Calculated properties

| compound | theory | remark | result |
|---|---|---|---|
| P-3m1 La2O2S(0001) on P-3m1 Pr2O3(0001) | r²SCAN+rVV10 | - | work of separation 1.97 J/m²; shortest distance across 2.44 Å; interface dipole 0.00435 eV |
| cubic Cu2O(110)/cubic La2Zr2O7(110) stack | r²SCAN+rVV10 | - | work of separation 1.32 J/m²; shortest distance across 1.80 Å; interface dipole 1.43 eV |
| P63/mmc Ti3Al(0001) on Fm-3m NaBr(100) | r²SCAN+rVV10 | this method failed a lab check: work of separation | work of separation 0.558 J/m² |
| orthorhombic CaZrO3(001)/orthorhombic LaScO3(001) stack | r²SCAN+rVV10 | - | work of separation 3.04 J/m²; shortest distance across 2.09 Å; interface dipole 0.0632 eV |
| hexagonal AlN(0001)B/4H SiC(0001)A stack, fit 3 | r²SCAN+rVV10 | - | work of separation 7.22 J/m²; shortest distance across 1.82 Å; interface dipole -1.74 eV |
| cubic TiN(100)/orthorhombic Ti2Se(100) stack | r²SCAN+rVV10 | - | work of separation 1.88 J/m²; shortest distance across 1.95 Å; contact potential -0.937 eV |
| tetragonal BiOCl(001)/rhombohedral KLuS2(0001) stack | r²SCAN+rVV10 | - | work of separation 0.352 J/m²; shortest distance across 3.19 Å; interface dipole 2.96 eV |
| Pna21 CdP2(100) on Pbca ZnAs(100) | r²SCAN+rVV10 | - | work of separation 0.941 J/m²; shortest distance across 2.38 Å; interface dipole -1.24 eV |